Computed values

At the HSE06 on r²SCAN geometries level, a Ga atom (neighbours O at 1.82, 1.83, 1.86 and 1.87 Å; nearest metal Ga at 3.16 Å; 3.92 Å from the defect) at an O vacancy holding one H (charge 0; as H on metal; the missing O was bonded to 3 In and 1 Ga; nearest metals Ga at 1.7 Å, In at 2.2 Å, In at 2.7 Å, In at 2.8 Å and Ga at 3.5 Å) in amorphous indium gallium oxide with an atomic In:Ga ratio of 1:1 (remark: not checked against measurements; a learned potential made the glass; this method's Ga and In couplings were 30 to 70% too small in two measured radicals; the isotropic part lacks core polarization; this form is never the stable one in HSE06) shows a ⁶⁹Ga isotropic hyperfine coupling constant of 95.0 MHz, a ⁶⁹Ga principal HFCC (smallest in magnitude) of 90.0 MHz, a principal ⁶⁹Ga hyperfine coupling constant of intermediate magnitude of 91.0 MHz and a largest-magnitude principal value of the ⁶⁹Ga hyperfine tensor of 104 MHz.
At the r²SCAN level, (0001) cleavage of hexagonal CMo (P-6m2, no. 187) (WC-type structure, cut between atomic planes 1.41 Å apart, with Mo outermost on one side and C on the other) shows a decohesion energy without relaxation at a separation of 0.15 Å beyond the equilibrium interplanar spacing of 0.384 J/m2, a decohesion energy without relaxation at a separation of 0.3 Å beyond the equilibrium interplanar spacing of 1.322 J/m2, a decohesion energy without relaxation at a separation of 0.45 Å beyond the equilibrium interplanar spacing of 2.539 J/m2, a decohesion energy without relaxation at a separation of 0.56 Å beyond the equilibrium interplanar spacing of 3.503 J/m2, a decohesion energy without relaxation at a separation of 0.6 Å beyond the equilibrium interplanar spacing of 3.855 J/m2 and a decohesion energy without relaxation at a separation of 0.8 Å beyond the equilibrium interplanar spacing of 5.551 J/m2.
According to r²SCAN+rVV10, the etch step Cl2(g) → 2 Cl (each on 1 Si) (Cl2 breaking its Cl-Cl bond) on bare 4H-SiC(11-20) surface (1.07 nm² cell) (remark: not checked against measurements) has a reactant adsorption energy before reaction (negative means binding) of -0.71 eV.
At the r²SCAN ΔSCF on HSE06 geometries level, an N atom (bonded to 3 Si at 1.69 to 1.75 Å; 2.9 Å from the defect's centre; 3.6 Å into the amorphous Si2N2O from the interface) at an N vacancy (charge +1; 4.6 Å into the amorphous Si2N2O from the interface) in a stack of Si2N2O on (001) silicon (remark: atoms' shifts narrowly missed their lab check; one small model of the interface) shows a N 1s core-level shift with respect to the mean binding energy in the interior of a-Si2N2O without the defect of 0.64 eV.
According to ωB97M-V/SMD//B3LYP-D4 with no outer waters, [In(C3H2O4)3]3- in aqueous media (octahedral, singlet, ligand bound by 6 carboxyl O; ligand, in any protonation state: malonate) has a smallest In–O_carboxyl WBI of 0.35 and a highest In–O(carboxyl) Wiberg bond order of 0.36.
At the PBEsol on HSE06 geometries level, a substitutional bismuth impurity at the yttrium site in cubic O3Y2 (charge +1, spin 1/2, on the Y site with 6 O at a mean 2.28 Å, about S6 symmetry, nucleus: Y with 6 O at 2.24 to 2.33 Å, 4.03 Å from the atom with the most spin, mean of 6 alike) (remark: this charge is never the stable one) shows a Voronoi spin population of the atom of 0.002 electrons.
According to PBE0-D3(BJ)/SMD//B3LYP-D4, aqueous-phase Si–As bond cleavage of SiH2(OH)–AsH2 by the NH2O⁻ anion (cluster model of Si doped with As) (3 further explicit waters, etchant at 1 mol/L, associative path) (remark: this method missed its lab check; the change with temperature is unreliable) has a decadic logarithm of the Eyring–Polanyi rate per bond in s⁻¹ at 80 °C with etchant at 1 mol dm⁻³ of 7.3.
At the r²SCAN level, an O atom (bonded to 2 Ga and 2 Zn at 1.85 to 2.27 Å) in amorphous gallium zinc oxide with an atomic Ga:Zn ratio of 2:1 (defect-free, quenched sample 5) (remark: such values missed their lab check; a learned potential made the glass) shows a ¹⁷O quadrupole coupling constant (C_Q) of -3.30 MHz and an asymmetry parameter η of the electric field gradient tensor of 0.56.